Th2HfSi2 (P4/mbm) by r2SCAN => cell volume per atom 23.4 A^3/atom